First-principles data

Within VASP (PBE, half hole), the CH2-bridged silicon dimer with H3CO (left) and F (right) terminations at +1.5% strain is found to have an O 1s chemical shift of -0.49 eV and a Si 2p core-level shift of the right atom of 1.24 eV.